We ran r2SCAN on a Ga atom (neighbours O at 1.84, 1.84, 1.85 and 1.85 Å; nearest metal Ga at 3.00 Å; 4.59 Å from the defect) at an O vacancy (charge +1; the missing O was bonded to 3 Ga; nearest metals Ga at 1.7 Å, Ga at 1.8 Å, Ga at 2.1 Å, Ga at 3.1 Å and Ga at 3.1 Å) in amorphous Ga2O3 (remark: a learned potential made the glass; this form is never the stable one in HSE06) and found that its s-orbital spin population in the atom's PAW sphere is 0.007 electrons, its p spin population ρ$_p$ inside the atom's PAW sphere is 0.004 electrons and its net spin of d character in the atom's projector augmented-wave sphere is 0.001 electrons.

We ran ωB97X-D3(BJ) on gaseous Ga(O2CH) (name: (formato)gallium) and found that its distance from central Ga to ligand O is 2.155 Å and its O–Ga–O interatomic angle is 61 degrees.

When an O atom (bonded to 2 In and 2 Zn; 3.85 Å from the defect) at interstitial H (charge -1; as a hydroxyl; nearest metals Zn at 2.5 Å, Zn at 2.5 Å, Zn at 2.6 Å, In at 2.7 Å and In at 2.7 Å) in amorphous In-Ga-Zn-O (In:Ga:Zn = 2:1:3) is calculated with HSE06 on r2SCAN geometries (remark: such values missed their lab check; a learned potential made the glass; metals trap two of the electrons, and in HSE06 such forms are almost never as stable as charge +1; includes a lasting rearrangement of the glass), the C_Q (e²qQ/h) of ¹⁷O is -2.45 MHz.

When a gain peak (mostly the antisymmetric deformation of CH3 bonded to N) in the infrared difference spectrum (after less before, reacting groups only, field normal to the surface, 20 cm-1 line width) of the step O-H* + O-Hf(NEtMe)3* → (O)2Hf(NEtMe)2* + HNEtMe (earlier: Hf(NEtMe)4 binds at O-H and loses NEtMe as HNEtMe) on a-SiO$_2$ surface at a coverage of 4.1 OH/nm² (lateral cell size 1.5 nm²) is calculated with r2SCAN+rVV10 (remark: not checked against measurements; one small patch, and a learned potential made the glass; the product may have lower forms), the ΔI$_{IR}$ gained per cell (equal-height single line) is 5.9 km/mol.

When Al(N(CH$_3$)$_2$)(CH$_3$)(ad) dissociation to Al(N(CH$_3$)$_2$)(ad) + CH$_3$(ad) over Al$_3$Ta(110) with Al termination is calculated with harmonic transition-state theory on optB88-vdW//rev-vdW-DF2 (remark: the same calculation in rev-vdW-DF2 missed its lab check on barriers), the decadic logarithm of the forward rate coefficient in s⁻¹ at 200 °C is 0.7, the decadic logarithm of the forward rate coefficient in s⁻¹ at 300 °C is 2.7, the decadic logarithm of the forward rate coefficient in s⁻¹ at 400 °C is 4.1 and the log10 of the backward rate constant in site⁻¹ s⁻¹ at 300 °C and unit coverages is 9.8.

When hexagonal ZrB$_2$ (space group P6/mmm, #191) (AlB$_2$ prototype, fully relaxed shear in the (0001)[2$\bar{1}$$\bar{1}$0] slip system) is calculated with RPBE, the true shear stress τ at γ = 21% is 37.4 GPa.

When W$_{Al}$ in hexagonal Al$_5$W (space group P6$_3$22, #182) (aluminum site at Wyckoff position 2b) is calculated with RPBE + dilute-defect thermodynamics (remark: not checked against measurements), the low-temperature effective formation energy at exact stoichiometry is 1.50 eV.

When near-interfacial V_O defect containing 2 added F atoms, a-SiO$_2$ on a-InGaZnO$_4$ (at a depth of 3.1 Å in amorphous InGaZnO$_4$ from interface 2) is calculated with HISS (remark: one site in one model; shallow levels aren't counted), the most stable charge state over the full E$_F$ range of the a-InGaZnO$_4$ bandgap is 0.00 e.